Calculated properties

Calculations on the reaction Rh(C2H4)2(Cp)* → Rh(C2H4)(Cp)* + C2H4* on Rh(111) precovered with 1.9 (Cp) per nm² (surface cell area 1.57 nm²) with optB88-vdW//rev-vdW-DF2 (remark: the same calculation in rev-vdW-DF2 missed its lab check on clean surfaces' barriers; any barrier to entering the layer is left out; only an estimate, as no saddle converged) yield a saddle-point energy with respect to the gaseous reactant of -0.04 eV.
Calculations on the reaction MoF6* → MoF5* + F* on Mo(110) precovered with 10.7 F per nm² (1.12 nm² cell) with r2SCAN+rVV10//rev-vdW-DF2 (remark: the same calculation in rev-vdW-DF2 missed its lab check on clean surfaces' barriers; the layer has a lower arrangement that the search missed; the layer rearranges into a higher form than its reference, and a lower one may exist; any barrier to entering the layer is left out; DFT didn't follow the whole path) yield a saddle-point energy with respect to the gaseous reactant of -2.24 eV.
With rev-vdW-DF2, we obtain for the reaction SiH3Cl* → SiH3* + Cl* on Si-terminated tetragonal MoSi2(112) precovered with 16.9 Si per nm² (1.24 nm² cell) (remark: this method missed its lab check on clean surfaces' barriers; the layer has a lower arrangement that the search missed; the surface itself rearranges; counts from the reactant's rearranged layer) a saddle-point energy with respect to the gaseous reactant of 0.27 eV.
With RPBE//rev-vdW-DF2, we obtain for CH$_{3}$CH$_{2}$CH$_{2}$CH$_{3}$(a) → CH$_{3}$CH$_{2}$CH$_{2}$CH$_{2}$(a) + H(a) on NiAl(110)-Al/Ni a saddle-point energy with respect to the gaseous reactant of 1.86 eV.